Simulation summary

crystal; space group; case; theory; result
B27 TiSi; -; -1.2% uniaxial strain along [010]; PBE; "maximum first-shell bond length around silicon 2.782 angstrom; average lateral strain 0.363 %"
Pb3HfZr2Se9; P3m1; -; r2SCAN; formation energy from the elements -1.0 eV per atom